Relaxed structures from a DFT study of the gas-phase insertion Mo((CH3)3CN)2Cl2 + SiCl2 → Mo((CH3)3CN)2(SiCl3)Cl

They can include metastable forms and fragments. Learned potentials proposed many of the starting structures.

A free molecule (8 C, 4 Cl, 18 H, 1 Mo, 2 N and 1 Si atoms, singlet), relaxed in ωB97X-D3(BJ):
34
pbc="F F F"
Mo 0.214 -1.107 -1.462
C 2.009 2.06 -0.327
H 2.855 1.61 -0.869
H 1.883 1.53 0.628
H 2.251 3.113 -0.113
C 0.727 1.98 -1.166
C 0.908 2.703 -2.508
H 1.756 2.277 -3.064
H 1.096 3.776 -2.342
H 0.002 2.597 -3.123
C -0.472 2.55 -0.402
H -0.624 2.014 0.545
H -1.39 2.461 -1.001
H -0.303 3.616 -0.181
N 0.481 0.581 -1.452
C -1.314 -2.693 1.865
H -1.424 -2.826 2.953
H -1.207 -3.683 1.396
H -2.229 -2.221 1.477
C -0.087 -1.82 1.567
C -0.243 -0.428 2.186
H -1.15 0.061 1.804
H 0.626 0.2 1.941
H -0.319 -0.504 3.282
C 1.198 -2.5 2.061
H 1.318 -3.488 1.591
H 1.157 -2.63 3.153
H 2.078 -1.887 1.814
N 0.016 -1.72 0.126
Cl 1.394 -2.374 -2.968
Cl -3.075 -2.7 -1.964
Si -2.227 -0.844 -1.753
Cl -2.666 0.209 -3.459
Cl -3.241 0.087 -0.233

The reactants' complex (8 C, 4 Cl, 18 H, 1 Mo, 2 N and 1 Si atoms, singlet), relaxed in ωB97X-D3(BJ):
34
pbc="F F F"
Mo -0.942 -1.191 -0.952
C -2.06 2.709 -1.31
H -1.929 3.771 -1.052
H -3.092 2.411 -1.077
H -1.899 2.587 -2.392
C -1.065 1.848 -0.521
C -1.317 1.967 0.988
H -2.345 1.659 1.229
H -0.623 1.325 1.549
H -1.174 3.009 1.311
C 0.379 2.209 -0.884
H 0.554 2.056 -1.959
H 0.577 3.264 -0.64
H 1.087 1.58 -0.326
N -1.301 0.466 -0.896
C 2.899 -1.085 -0.382
H 3.874 -1.162 0.124
H 2.753 -0.046 -0.712
H 2.909 -1.73 -1.273
C 1.78 -1.514 0.578
C 1.972 -2.971 1.023
H 2.007 -3.637 0.149
H 1.14 -3.288 1.67
H 2.913 -3.077 1.586
C 1.697 -0.585 1.794
H 2.613 -0.674 2.398
H 0.836 -0.851 2.426
H 1.59 0.464 1.482
N 0.543 -1.442 -0.166
Cl -0.247 -1.532 -3.138
Cl -2.139 -1.924 1.094
Cl -4.637 -0.102 -0.015
Si -4.235 -2.163 0.117
Cl -3.119 -2.351 -1.825
